Computed values

A Cl atom (bonded to Al) of intact adsorbed AlMe2Cl on (101) surface of α-cristobalite SiO2 bearing 2.4 trimethylsiloxy and 2.4 OH groups per square nanometer (adsorbate coverage of 0.61 per nm²) was studied in PBEsol ΔSCF on r²SCAN+rVV10 geometries (remark: not checked against measurements; one of several forms of this termination), where its core-level Cl 2p3/2 binding-energy shift (relative to Cl bonded to Al in gaseous AlMe2Cl) equals -2.14 eV. Within PBEsol ΔSCF on r²SCAN+rVV10 geometries, a Cl atom (in Cl3Hf; bonded to Hf; Cl-Hf 2.42 Å) of the adsorbed product of the step O-H* + HfCl4 → O-HfCl3* + HCl on amorphous Al2O3 with 7.2 OH per nm² (coverage 0.90 per nm²) (remark: not checked against measurements; one small patch, and a learned potential made the glass; the surface is metastable, as it has a lower form; the product may have lower forms) is found to have a Cl 2p3/2 core-level shift (CLS) from the line of Cl bound to Hf in gas-phase HfCl4 of -2.45 eV. A Cl atom (in Cl2Si; bonded to Si) of reacted SiHCl3 (split into Cl2Si (on Ru), H (on Ru) and Cl (on Ru)) on pristine ruthenium (0001) substrate (adsorbate coverage of 0.99 per nm²) was studied in RPBE ΔSCF on r²SCAN+rVV10 geometries (remark: not checked against measurements; other products may be lower), where its Cl 2p3/2 binding energy shift relative to Cl bonded to Si in gas-phase SiHCl3 (work function of the adsorbate-free surface added) equals -2.76 eV. Within r²SCAN ΔSCF on r²SCAN+rVV10 geometries, a Cl atom (bonded to Cl, and to Hf of the surface) of intact adsorbed Cl2 on hydroxylated monoclinic HfO2(-111), with 2.3 terminal OH and 2.3 bridging OH per nm² (coverage 0.76 per nm²) (remark: not checked against measurements; less sure, as electrons probably drifted into a level that the hole pulls down) is found to have a Cl 2p3/2 binding energy minus that of Cl bonded to Cl in gaseous Cl2 of -2.35 eV and a final-state relaxation contribution to the Cl 2p3/2 chemical shift referenced to Cl bonded to Cl in the free Cl2 molecule of -2.22 eV.